Simulation summary

1. amorphous Fe77Co11B12: DFT (r2SCAN) (remark: a learned potential made the glass) Young's modulus E 145.506 GPa
2. amorphous Ni60Al28Si12: DFT (r2SCAN) (remark: a learned potential made the glass) Young's modulus E 145.844 GPa
3. amorphous Mo52Ta36B12: DFT (r2SCAN) (remark: a learned potential made the glass) Young's modulus E 150.408 GPa
4. amorphous W71Zr29: DFT (r2SCAN) (remark: a learned potential made the glass) Young's modulus E 128.950 GPa